Simulation summary

Si<sub>15</sub>As<sub>11</sub> (#10) was studied in r²SCAN, where its volume equals 25.1 Å³ per atom.
Within r2SCAN+rVV10, Cs<sub>2</sub>Te<sub>3</sub> (#36) is found to have a formation energy of -0.92 eV per atom.
orthorhombic SnAg<sub>3</sub> was studied in r²SCAN, where its magnetic moment equals 0.00 μB per atom.
Within r²SCAN, Pd<sub>3</sub>MgO<sub>7</sub> (#148) is found to have a computed band gap of 1.57 eV.